Simulation summary

Compound, System, Functional, Remark, Result
near-interface Si dangling bond with one O and two Si back-bonds at SiO2-covered Si0.75Ge0.25(001) strained to Si, "0.7 Å into the Si0.75Ge0.25 from interface 2, total charge -1, reaction: Si-H + H in a bond of the channel → bare Si + H2", HISS + transition-state theory with a kT/h prefactor, one path at one site in one model; the bonds that change differ from those named; the same calculation in HSE06 missed its lab check, log10 of the zero-point-energy-corrected forward reaction frequency in Hz (s⁻¹) at 125 °C -1.0; log10 of the zero-point-energy-corrected forward reaction frequency in Hz (s⁻¹) at 400 °C 4.9
"Si-doped m-HfO2 (space group P21/c), 6.25 cat.% Si, with uncompensated O vacancies at 3.12% of O sites", "zero external stress, random alloy modelled by one Hf30Si2O62 SQS", LDA, not checked against measurements, "εr^S (static, mean) 17.2; mean high-frequency relative permittivity 5.10; smallest principal component of the clamped static dielectric tensor 14.9; middle principal static relative permittivity at fixed strain 17.2; largest principal static εr at constant strain 19.6"
Ir on Ta's site in amorphous Ru37Ta37N26, mean over sites, RPBE on r²SCAN geometries, not checked against measurements; a learned potential made the glass; some hops differ from the host atom's; only 2 sites gave a value; sites were chosen for an easy hop of the host's atom, "solute–vacancy binding energy for an adjacent Ta vacancy (positive = attraction) -0.35 eV; vacancy-assisted diffusion activation energy measured from the Ta self-diffusion value (difference of migration barriers, less the binding to the vacancy) -0.47 eV"
"vacancy-compensated Pb-doped Pca2₁ Hf0.5Zr0.5O2, Pb on 3.12% of cation sites and vacancies on 1.56% of O sites", "zero pressure, single Zr16Hf15PbO63 SQS realization, uniform (no nucleation or domain walls) switching via Pbcm with through-plane O displacement past the cations", HSE06 on r²SCAN+rVV10 geometries, -, calculated energy band gap (at the transition state) 4.28 eV